Calculated properties

## Ag [Fm-3m], atomic sulfur adsorbed on the (111) surface, unreconstructed stepped (332) slab, type-B close-packed step edge with a triangular microfacet, terraces 13.2 Å across, 8.6 Å of step per S atom
r2SCAN+rVV10 on rescaled PBEsol geometries results
remark: not checked against measurements
energy gain on moving from the preferred terrace site to the preferred step site (positive if more stable at the step): 0.26 eV
change in step line energy upon S segregation from the terrace to the step edge: -30 meV/Å
log₁₀ of the step/terrace Boltzmann population ratio per site at 25 °C (lowest-energy site of each, dilute limit): 4.4
log₁₀ of the step/terrace Boltzmann population ratio per site at 200 °C (lowest-energy site of each, dilute limit): 2.8
log₁₀ of the step/terrace Boltzmann population ratio per site at 400 °C (lowest-energy site of each, dilute limit): 1.9

## gas-phase protolysis MoCp(CO)2(NO) + HCOOH → Mo(HCOO)(CO)2(NO) + CpH
PBE0-D3(BJ)//ωB97X-D3(BJ) results
remark: the same calculation in ωB97M-V missed its lab check on activation energies
ΔH‡ (298 K, singlet path, vs. separated reactants): 116.4 kJ mol⁻¹

## AlBr + Cl⁻ channel of DEA to gaseous AlClBr
B2GP-PLYP-D3(BJ)//ωB97X-D3(BJ) results
remark: not checked against measurements
thermodynamic energy threshold E_thr at 0 K: -0.50 eV

## the aqueous cleavage of the Si-Si bond of Si(OSiH3)(SiH3)2-SiH3 (a cluster model of silicon under its native oxide) by HF2⁻, 3 further explicit waters, etchant at 1 mol/L, direct path with no adduct
r2SCAN-D4/SMD//B3LYP-D4 results
remark: this method missed its lab check; B3LYP-D4 and ωB97M-V disagree, so the saddle may be misplaced; a lower path may exist
Gibbs free energy barrier at 25 °C (largest rise from the reactants or any preceding minimum): 97.1 kJ mol⁻¹
log10 k (Eyring, per bond, k in s⁻¹, 25 °C, 1 M etchant): -4.2

## the Σ3 (771)/(113)[1-10] asymmetric tilt grain boundary in diamond-cubic C
r²SCAN results
remark: from thin grains and few k-points, so it can be tenths of an eV off; the two grains' band edges are offset, which narrows the gap; a lower structure may exist; may depend on the cell's size
highest occupied eigenvalue relative to the bulk VBM: -0.02 eV
lowest unoccupied level relative to the bulk CBM: -2.38 eV

## the gas-phase dissociative ionization e⁻ + Ge(vinyl) → Ge + C2H3⁺ + 2 e⁻
PBE0-D3(BJ)//ωB97X-D3(BJ) results
remark: not checked against measurements; an atom's spin-orbit lowering may be too small
thermodynamic energy threshold E_thr at 0 K: 11.71 eV

## scission of surface-bound SiCl(CH3)2 into surface-bound SiClCH3 and CH3 on Cu(111)
rev-vdW-DF2 results
remark: this method missed its lab check
activation barrier relative to the adsorbed reactant: 1.19 eV

## dissociation step *RhCl(PF₃)₂ → *RhCl(PF₃) + *PF₃ on H/Rh(111) with 5.1 H atoms per nm² already on the surface, simulation cell of 1.57 nm² in the surface plane
optB88-vdW//rev-vdW-DF2 results
remark: the same calculation in rev-vdW-DF2 missed its lab check on clean surfaces' barriers; it may split as it lands
activation barrier relative to the adsorbed reactant: 0.28 eV

## H-free a-SiO_xC_y with 9 at.% C (cell composition Si42C10O64), reaction Si-C + NH3 → Si-NH2 + H-C of one molecule with one Si-C bond, attack at Si with 3 O and 1 C nearest neighbors, breaking a typical 1.97 Å bond to C, which has 4 Si neighbors and bond angles of 100°, 110° and 111° with that bond
r2SCAN on r2SCAN+rVV10 geometries results
remark: barely checked against measurements; the glass is a bond-switching model; probably about 0.2 eV too low, to judge by coupled cluster on molecules
saddle-point energy (isolated molecule + pristine glass taken as zero): 3.59 eV

## OH⁻ + SnF(OH) fragmentation channel in DEA to gaseous SnF(OH)2
B2GP-PLYP-D3(BJ)//ωB97X-D3(BJ) results
remark: not checked against measurements
thermodynamic energy threshold E_thr at 0 K: -0.15 eV

## o-phase Hf0.5Zr0.5O2 with W(001) top and bottom electrodes and 6.0 added O per nm², Hf atom (bonded to 7 O at 2.04 to 2.40 Å; 3.0 Å into the orthorhombic Hf0.5Zr0.5O2 from the electrode's outer plane that the polarization points away from) in a stack
LAK ΔSCF on r2SCAN geometries results
remark: atoms' shifts narrowly missed their lab check; one small model of the interface; the stack has a lower, rebuilt form; the shift's zero is unsure by a few tenths of an eV; the frozen core made Hf's shifts 21% too large in test molecules
Hf 4f core-level shift relative to the mean binding energy in orthorhombic Hf0.5Zr0.5O2 3 to 5.5 Å from the metal: -0.22 eV

## amorphous Al2O3 surface with an OH density of 7.2 nm⁻², reaction O-H* + MoO2Cl2 → O-MoO2Cl* + HCl at a full inhibitor layer of butylphosphonic acid (bound by BuPO3H2 + OH* → PC4H10O3* + H2O; 5.4 per nm²), less one molecule per cell,, in-plane cell area 1.11 nm², pressure of the gas 10 Pa
transition-state theory on r2SCAN+rVV10 results
remark: not checked against measurements; a higher saddle may lie on the way; one patch of a glass that a learned potential made; the reference layer relaxed to a lower form; the slab has a lower form; with estimated vibrations
log10 of the frequency factor for reaction of the adsorbed molecule in s⁻¹ at 400 °C: 13.2
log10 of the forward rate constant from the adsorbed state (s⁻¹) at 400 °C: 6.5

## interstitial oxygen at the coincidence interface joining the (110) face of tetragonal WSi2 to the tantalum-terminated (0001) face of TaN in the WC structure, 1 solute per 0.71 nm², 4:9 surface unit cell match, twist angle 0.2°, TaN strain 3.1% and 2.3%
RPBE results
remark: the same calculation in r2SCAN missed its lab check; an idealized interface, with no sites tried inside the TaN; the conductor would break within itself first
effect of solute on work of separation, per solute atom, Rice-Wang (positive = cohesion-enhancing, negative = embrittling), TaN-side fracture surface carrying the solute: -2.83 eV

## solid Ga(C5H10NOS)(Et)2 (C5H10NOS has SMILES CCN(CC)C(=O)[S-]), molecular crystal, sp. gr. P21/c, Z(primitive) = 4, assumed isotypic with the In analogue
rev-vdW-DF2 results
density ρ: 1.485 g/cm³
unit-cell length along the unique axis: 8.058 angstrom

## Al(C2H5)2(hfac) adsorbed on Al-terminated θ-CuAl2(001), hfac: hexafluoroacetylacetonate
optB88-vdW//rev-vdW-DF2 results
remark: the same calculation in rev-vdW-DF2 missed its lab check on binding energies
G_ads (harmonic), 10 Pa, 200 °C: -1.25 eV
G_ads (harmonic), 10 Pa, 300 °C: -0.91 eV
G_ads (harmonic), 10 Pa, 400 °C: -0.58 eV

## Cl⁻ formation from gas-phase Ge(GeH3)Cl3⁻ by neutral loss of Ge(GeH3)Cl2
ωB97M-V//ωB97X-D3(BJ) results
remark: not checked against measurements
dissociation energy at 0 K: 1.72 eV

## oxidation of the silicon model compound Si(SiH3)3–H at the Si–H bond with HO2⁻ in water, 3 additional explicit water molecules, 1 M etchant, stepwise oxidation
r2SCAN-D4/SMD//B3LYP-D4 results
remark: this method missed its lab check; the change with temperature is unreliable
log10 k (Eyring, per bond, k in s⁻¹, 80 °C, 1 M etchant): 4.8

## gaseous Mg(SH)⁺, singlet, cation of: (sulfanyl)magnesium
ωB97X-D3(BJ) results
d(Mg–S): 2.213 angstrom

## 4L-WS2 (AbA CaC AbA BcB), stacking listed bottom to top, anions in uppercase
HSE06 on r2SCAN+rVV10 geometries results
remark: not checked against measurements
valence band maximum at the Γ point with respect to the top-surface vacuum level: -5.612 eV
share of the VBM partial charge density in layer 1 from the bottom: 8 %
share of the VBM partial charge density in layer 2 from the bottom: 33 %
share of the VBM partial charge density in layer 3 from the bottom: 44 %
share of the VBM partial charge density in layer 4 from the bottom: 15 %
CBM energy at the K point referenced to the top-surface vacuum level: -3.902 eV

## reaction Ni(CH2CHCH)(Cp)* → Ni(Cp)* + CH2CHCH* on Ni(111)
RPBE//rev-vdW-DF2 results
remark: this method puts whole depositions too far uphill
ΔE_rxn (species adsorbed separately): -0.09 eV

## BC* dissociation into B* and C* on Ru(0001)
harmonic transition-state theory on optB88-vdW//rev-vdW-DF2 results
remark: the same calculation in rev-vdW-DF2 missed its lab check on barriers
log10 of the rate constant of the forward reaction in s⁻¹ at 200 °C: 3.5
log10 of the rate constant of the forward reaction in s⁻¹ at 300 °C: 5.2
log10 of the rate constant of the forward reaction in s⁻¹ at 400 °C: 6.3
log10(k_rev/s⁻¹) at 300 °C, per site at unit coverages: 3.7

## gas-phase dissociative electron attachment e⁻ + Ni(dmamp) → Ni + dmamp⁻, dmamp: 1-dimethylamino-2-methyl-2-propoxo
ωB97M-V//ωB97X-D3(BJ) results
remark: not checked against measurements; the double hybrid and the other functionals disagree
thermodynamic energy threshold E_thr at 0 K: 1.81 eV

## amorphous Ta2O5 surface with an OH density of 4.7 nm⁻², reaction Ru(tmm)(CO)3 → Ru(tmm)(CO)2* + CO (Ru(tmm)(CO)3 = tricarbonyl(trimethylenemethane)ruthenium) at a full inhibitor layer of trimethoxy(propyl)silane (bound by Si(nPr)(OMe)3 + H* → SiC5H13O2* + CH4O; 1.6 per nm²), less one molecule per cell,, surface cell area 1.27 nm²
optB88-vdW//r2SCAN+rVV10 results
remark: not checked against measurements; an unconfirmed saddle; one patch of a glass that a learned potential made; the slab has a lower form
apparent activation energy relative to the separated reactants: 0.71 eV
activation barrier from the adsorbed state: 1.52 eV
ΔETS, inhibited minus uninhibited surface, each at its best site: 0.16 eV

## dissociation of adsorbed SiF2N(CH3)2 into adsorbed N(CH3)2 and SiF2 on the Si-terminated (112) surface of tetragonal MoSi2
harmonic transition-state theory on RPBE//rev-vdW-DF2 results
log10 of the rate constant of the forward reaction in s⁻¹ at 200 °C: 7.3
log10 of the rate constant of the forward reaction in s⁻¹ at 300 °C: 8.3
log10 of the rate constant of the forward reaction in s⁻¹ at 400 °C: 9.0
log10(k_rev/s⁻¹) at 300 °C, per site at unit coverages: 7.8

## bimolecular gas-phase abstraction step SiH3 + AlCl3 → SiH3Cl + AlCl2
r2SCAN-D4//ωB97X-D3(BJ) results
remark: the same calculation in ωB97M-V missed its lab check on activation energies; the saddle lies below the separated products
doublet TS enthalpy relative to isolated reactants (T = 298 K): 10.3 kJ mol⁻¹

## a-InGaZnO (In:Ga:Zn = 2:1:1), Zn atom (bonded to 4 O; 2.35 Å from the defect) at interstitial H (charge -1; as H on metal; nearest metals In at 1.7 Å, Zn at 2.3 Å, Ga at 3.0 Å, In at 3.4 Å and In at 3.4 Å)
LAK on r2SCAN geometries results
remark: such values missed their lab check; a learned potential made the glass; usually not the lowest form at this charge
C_Q (e²qQ/h) of ⁶⁷Zn: -21.8 MHz

## aluminum-doped HfO2 in the polar Pca2_1 phase, Al on 12.5% of cation sites with compensating V_O on 3.12% of O sites, fully relaxed, one Hf28Al4O62 special quasirandom structure (SQS), single-domain, x_1 along the long axis and x_3 along P, with P referenced to fluorite
PBEsol results
remark: not checked against measurements; a more distorted form of the stress-free polar phase is lower
e33: -2.36 C/m²
e31: -2.30 C/m²
e32: -1.70 C/m²
e15: -0.23 C/m²
e24: 0.50 C/m²

## GaP, point defect V_Ga, charge -2, spin 1/2, about C3v symmetry, nucleus: Ga with 4 P at 2.36 to 2.37 Å, 5.93 Å from the atom with the most spin, mean of 3 alike
PBEsol on HSE06 geometries results
net spin within the atom's Voronoi cell: 0.007 electrons

## amorphous In-Ga oxide (In:Ga = 1:2), Ga atom (with a share of the trapped electrons; neighbours O at 1.86, 1.87 and 1.90 Å; nearest metal Ga at 2.42 Å; 2.09 Å from the defect) at an O vacancy (charge 0; the missing O was bonded to 4 Ga; nearest metals Ga at 1.8 Å, Ga at 2.1 Å, Ga at 2.3 Å, Ga at 2.3 Å and Ga at 3.2 Å)
r²SCAN results
remark: such values missed their lab check; a learned potential made the glass
C_Q(⁷¹Ga): 9.4 MHz
EFG asymmetry parameter η: 0.20

## elementary step Al(CH3CH(CH2)CH3)3* + ScCl3* → Al(CH3CH(CH2)CH3)3Cl* + ScCl2* on Al3Sc(111) with mixed Al/Sc termination
optB88-vdW//rev-vdW-DF2 results
remark: this method puts whole depositions too far uphill
ΔE_rxn (species adsorbed separately): 0.98 eV

## free pair of neutral calcium and ruthenium atoms, lowest-energy state found, with respect to the isolated atoms
scalar-relativistic MP2 results
remark: not checked against measurements; far from CCSD(T), as second order isn't enough
interatomic potential at 1.4 Å: 12.12 eV
interatomic potential at 1.5 Å: 5.622 eV
interatomic potential at 1.6 Å: 1.827 eV
interatomic potential at 1.8 Å: -0.712 eV

## nitrogen substituting for oxygen in amorphous indium gallium zinc oxide (In:Ga:Zn = 1:1:4), site-averaged
DD-PBE0 results
remark: a learned potential made the glass; not checked against measurements, and a related check on crystals missed; the sites that gave a value needn't be typical
energy of the oxygen vacancy filling reaction with half a molecule of N2 (defect charge 0 unfilled and -1 filled, Fermi level at the conduction band minimum, negative if favoured): -0.04 eV
energy of the oxygen vacancy filling reaction with half a molecule of N2 (defect charge +2 unfilled and -1 filled, Fermi level at the conduction band minimum, negative if favoured): -1.25 eV